{"formula": "orthorhombic Co₂MnO₅(OH)", "sg": "Pmn2₁, No. 31", "xc": "r2SCAN meta-GGA", "remark": "the magnetic order is undecided", "magnetic moment [Bohr magnetons per atom]": 0.00}
{"formula": "rhombohedral Hg₂OS", "sg": "R3m, No. 160", "xc": "r²SCAN+rVV10", "atomic volume [A^3/atom]": 26.4}
{"formula": "Mo3Ge2", "sg": "I4/m", "xc": "r2SCAN meta-GGA", "formation energy from the elements [eV per atom]": -0.03}
{"formula": "Zr11VO24", "sg": "P1", "xc": "r²SCAN+U", "atomic volume [A^3/atom]": 11.7}
{"formula": "V4O5", "sg": "I4/m", "xc": "r²SCAN+U", "elastic shear modulus [GPa]": 106, "E [GPa]": 266}
{"formula": "cubic TiV", "sg": "Pm3̄m, No. 221", "xc": "r2SCAN meta-GGA", "K0 [GPa]": 121}
{"formula": "SrCrCoPdP3", "sg": "Pnma", "xc": "r2SCAN meta-GGA", "atomic volume [A^3/atom]": 16.1}
{"formula": "hexagonal U₂Re₃Si", "sg": "P6₃/mmc, No. 194", "xc": "r2SCAN meta-GGA", "maximum local magnetic moment [μB]": 1.33, "saturation magnetization [T]": 0.00, "absolute spin polarisation at the Fermi level [%]": 0.00, "energy advantage of parallel spin alignment over the best alternative arrangement [meV per magnetic atom]": -18.6}
{"formula": "cubic NbSi₄N₇", "sg": "F4̄3m, No. 216", "xc": "r2SCAN meta-GGA", "atomic volume [A^3/atom]": 11.4}
{"formula": "NaPbNdRhO6", "sg": "P21", "xc": "r2SCAN meta-GGA", "mass per unit volume [g/cm^3]": 7.49, "electronic DOS g(EF) [per eV per atom]": 0.114}
{"formula": "Ru3H", "sg": "P6322", "xc": "r2SCAN meta-GGA", "K0 [GPa]": 324}
{"formula": "monoclinic Nb₅Co₄Ge", "sg": "C2/m, No. 12", "xc": "r2SCAN meta-GGA", "atomic volume [A^3/atom]": 14.6}